Calculated properties

SevenNet-0 (machine-learned potential) gives wurtzite CdS ((0001) plane strained biaxially by +1.5%, remaining dimensions unchanged) a ΔE vs. the undeformed cell of 4.014 meV/atom and an average in-plane stress (tensile positive) of 1.560 GPa.
PBE+D3(BJ) gives MoW$_2$S$_3$Se$_3$ (#8) (+1.6% isotropic strain within the (001) plane) a ΔE vs. the undeformed cell of 3.746 meV/atom and an average in-plane stress (tensile positive) of 2.118 GPa.
PBEsol+D3 predicts that HgCdSTe (#160) (+0.75% shear, axes [1$\bar{1}$00] and [0001]) has a ΔE vs. the undeformed cell of 0.041 meV/atom and a shear stress τ of 0.068 GPa.
SevenNet-0 (machine-learned potential) predicts that Tl2TeCl6 (Fm-3m) (+1.5% biaxial strain in the (001) plane, other dimensions held) has a ΔE vs. the undeformed cell of 1.034 meV/atom and an average in-plane stress (tensile positive) of 0.334 GPa.